Calculated properties

Task: estimate the r2SCAN result for Pd-site Nb in amorphous Pd₈₀Si₂₀ (site average) (remark: a learned potential made the glass).
Answer: Bader charge of Nb 1.46 e, volume of the Bader basin of Nb 13.0 Å3, Nb magmom 0 μB and nearest-neighbour distance from Nb 2.61 Å

Q: What does r2SCAN give for an extra Nb atom in amorphous Ta50Si20N30 (relaxed from the largest voids, mean over sites) (remark: a learned potential made the glass)?
A: The Bader effective charge of Nb at its stable site, positive for electron loss is 1.09 e, the Bader volume of Nb at its equilibrium site is 13.6 Å3, the magnetic moment on Nb at its relaxed site is 0 μB and the nearest-neighbor distance of Nb in the relaxed structure is 2.12 Å.